Calculations on Bi on Zr's site in monoclinic ZrO2 (space group P21/c) (net spin 0 μB at charge +1 and 1 μB at charge 0) with r2SCAN + one-dimensional multiphonon theory with HSE06 coupling (remark: one charge is never the lowest (negative U); other routes probably dominate; such values missed their lab check badly, and real capture can be far faster) yield a direct non-radiative multiphonon capture cross-section for electrons at 300 K, defect initially in charge state +1 of 6.6e-20 cm².
Calculations on the reactant complex of the gas-phase ligand exchange Mo(N(CH3)2)4 + SiH2I2 → Mo(N(CH3)2)3I + SiH2IN(CH3)2 (in the singlet electronic state) with ωB97X-V yield a Mo-N bond length (bond that breaks during the reaction) of 2.17 Å, a Mo–N Mayer BO (bond cleaved in the reaction) of 0.49, a Si-I bond length (bond that breaks during the reaction) of 2.47 Å, a Si–I Mayer BO (bond cleaved in the reaction) of 1.11, a separation of the molybdenum and iodine atoms between which the reaction forms a bond of 4.49 Å and a Mayer bond order (MBO) of the Mo–I bond created during the reaction of 0.03.
With RPBE on r2SCAN geometries, we obtain for a Sn_Ti center in TiRu (space group Pm-3m) (chemical potentials bounded by the elemental phases or spontaneous vacancy formation, competing compounds not considered) (remark: not checked against measurements) a Sn impurity formation energy in the Ru-rich limit, referenced to bulk Sn of -0.54 eV and a Sn impurity formation energy in the Ti-rich limit, referenced to bulk Sn of 0.94 eV.
With r2SCAN meta-GGA, we obtain for P_Si-N_O in zircon (ZrSiO4) (charge state -2, Cs symmetry) a d(P–N) at the defect of 1.567 Å and a net integrated spin magnetization of 0 μB.
Calculations on niobium mononitride (space group Fm-3m) (under (001)[100] shear, all other stress components relaxed) with r2SCAN meta-GGA (remark: in r2SCAN the structure is unstable, or nearly so, even before it's strained) yield a small-strain shear modulus of 65 GPa.
With r2SCAN molecular dynamics, we obtain for the Ga PKA in GaInAs2 (CuAu-type ordered zincblende, As_4 first-neighbour shell, 144 atoms, T = 0 K, direction [0.32 -1 -0.62] at 23° to the closest bond, passing 1.0 Å from the As atom 2.3 Å ahead) (remark: not checked against measurements; from the kinematics of one head-on collision with a free atom) a threshold Xe ion energy for any lasting displacement damage of 26.2 eV and a minimum electron kinetic energy to reach the recoil threshold for any residual lattice damage of 504 keV.
With r2SCAN meta-GGA, we obtain for v_O-In_Sn in α-stannous oxide (space group P4/nmm) (charge +1, atom: O with 3 Sn at 2.15 to 2.26 Å and 1 In at 2.41 Å, 2.4 Å from the defect) a ground-state partial charge on oxygen from Bader analysis of -1.31 e and a change in O Bader charge relative to the perfect crystal of 0.01 e.
With PBEsol ΔSCF on r2SCAN geometries, we obtain for v_In-N_P in indium(III) phosphide (charge -3, atom: In with 1 N at 2.12 Å and 3 P at 2.61 to 2.62 Å, 2.1 Å from the defect) (remark: such values missed their lab check, which had only other elements; one k-point can split like atoms by about 0.3 eV) an In 3d XPS chemical shift relative to the defect-free host of -0.82 eV.
With optB88-vdW//rev-vdW-DF2, we obtain for the reaction HCHO* → CH2* + O* on Mo(110) precovered with 1.7 PhEt per nm² (1.75 nm² cell, PhEt: ethylbenzene) (remark: the same calculation in rev-vdW-DF2 missed its lab check on clean surfaces' barriers; the search may have missed a lower arrangement of the layer; the clean surface's cell may differ in width) a difference in gas-referenced transition-state energy between the covered and clean surfaces (covered − clean) of 0.05 eV.
Calculations on Zr on Al's site next to interstitial H in wurtzite AlN (space group P63mc) (charge -1, spin 1/2, about Cs symmetry, nucleus: Al with 4 N at 1.81 to 1.90 Å, 3.23 Å from the atom with the most spin, mean of 2 alike) with DD-PBE0 on HSE06 geometries (remark: the isotropic part lacks core polarization) yield a ²⁷Al Fermi contact coupling A_iso of 52.8 MHz and a b(²⁷Al) = (A∥ − A_iso)/2 of 2.56 MHz.
With r2SCAN+rVV10, we obtain for a Pca2_1 HfO2 (001) slab in vacuum (6 cation layers) (polar c axis, 1×2 supercell, 2 OH⁻ adsorbed on the positive surface and as many H⁺ on the negative, 2 Dy substituting for Hf and 1 O vacancy, all per 52 Å² cell, dopants in the central layers) (remark: not checked against measurements; the doped film is only metastable) an average bond-vector distortion on doping, cation layer 1 counted from the P⁺ face of 0.03 Å, an average bond-vector distortion on doping, cation layer 2 counted from the P⁺ face of 0.05 Å, an average bond-vector distortion on doping, cation layer 3 counted from the P⁺ face of 0.17 Å, an average bond-vector distortion on doping, cation layer 4 counted from the P⁺ face of 0.34 Å, an average bond-vector distortion on doping, cation layer 5 counted from the P⁺ face of 0.51 Å and an average bond-vector distortion on doping, cation layer 6 counted from the P⁺ face of 0.49 Å.
Calculations on a Sc_Ge center in α-germanium monoselenide (space group Pnma) with DD-RSH-CAM (remark: less sure for a partly filled d or f shell; a charge may not be stable; this method missed its lab check) yield a (+1/0) donor level above the valence band of 1.23 eV, a (+1/0) donor level below the conduction band of 0.07 eV, a (0/−1) acceptor level above the valence band of 1.29 eV and a (0/−1) acceptor level below the conduction band of 0.02 eV.